| crystal | symmetry | case | theory | G [GPa] | modulus of elasticity [GPa] |
|---|---|---|---|---|---|
| LaZnGa | Pnma, #62 | - | r2SCAN meta-GGA | 43 | 104 |
| Ti6Ag2In | I4/mmm, #139 | spin-paired calculation | r2SCAN meta-GGA | 56 | 144 |
| GdFe2Si2 | I4/mmm, #139 | - | r²SCAN+rVV10 | 76.1 | 191 |
| Cu3Au2O6 | C2, #5 | - | r2SCAN meta-GGA | 24 | 68 |
| LiCa2Ir3 | P63/mmc | - | r2SCAN meta-GGA | 42.1 | 113 |
| BaSrMo2O6 | P4/mmm | - | r2SCAN meta-GGA | 90 | 233 |
| Ag2HgP2 | C2/m, #12 | - | r²SCAN+rVV10 | 16.5 | 46.3 |
| WRe2Ni2Os | Pmma, #51 | - | r2SCAN meta-GGA | 144 | 379 |